At the r2SCAN+rVV10 level, the reaction Hf(NEtMe)4 → Hf(NEtMe)3* + NEtMe* (Hf(NEtMe)4 = tetrakis(ethylmethylamido)hafnium) at a full inhibitor layer of ethanol (bound by EtOH → C2H5O* + ½ H2; 5.7 per nm²) on clean ruthenium (0001) surface (A = 1.57 nm² per cell) (remark: an unconfirmed saddle; the inhibitors move aside, over an unknown barrier) shows a Bader atomic charge of the Ru atom taking part in the reaction, at the transition state of 0.06 e, a Bader atomic charge of the Hf atom taking part in the reaction, at the transition state of 2.51 e and a Bader atomic charge of the N atom taking part in the reaction, at the transition state of -1.13 e.